{"formula": "low-cristobalite SiO2 (101) facet carrying trimethylsilyloxy groups at 2.4/nm² and OH at 2.4/nm²", "case": "C atom (in C10H10Ni; bonded to H and 2 C, and to C of the surface) of reacted NiCp2 (turned into C11H13Ni (with CH3 from the slab, on Si)), at a coverage of 0.61/nm²", "xc": "HSE06 ΔSCF on r²SCAN+rVV10 geometries", "remark": "its lab check passed, but had no case like this; one of several forms of this termination; other products may be lower", "C 1s BE (vs. E_vac of the adsorbate-free surface, one-point calibration to experiment) [eV]": 289.57}